{"formula": "rock-salt TiN", "sg": "Fm-3m", "xc": "GFN1-xTB (tight binding)", "remark": "without LO-TO splitting", "top optical phonon [cm-1]": 286}
{"formula": "Au4InBi", "sg": "R3", "xc": "PET-OMat-S (machine-learned potential)", "remark": "without LO-TO splitting", "top optical phonon [cm-1]": 164}